| crystal | system | theory | remark | result |
|---|---|---|---|---|
| regular Ge-Ge bond with 2 added H in the interfacial region of GeO2 on Ge(001) | 1.1 Å on the germanium side of interface no. 1 | HSE06 | one site in one model; the passivant doesn't stay bonded at the defect; its depth differs with its charge; this method missed its lab check | ε(+2/0) − E_VBM, Ge 0.19 eV |
| vacant O site near the junction of HfO2 with the (001) surface of Ge | 1.2 Å into the amorphous HfO2 from interface 1, the upper (001) face of Ge against HfO2, at a site bonded to 1 Ge + 1 Hf | HSE06 | one site in one model; one charge is only metastable; includes a wider rearrangement of the stack; the defect moves or rebonds away from this site; not converged with the cell's size; a lower structure may be missing; this method missed its lab check | ε(+2/+1) − E_VBM, Ge 2.94 eV; (+2/+1) charge transition level below the CBM of Ge -2.28 eV; E_t − E_v (+2/+1), a-HfO2 4.84 eV; depth of the (+2/+1) defect level below the conduction band edge of amorphous HfO2 0.71 eV; ε(+2/0) − E_VBM, Ge 1.64 eV; (+2/0) charge transition level below the CBM of Ge -0.97 eV |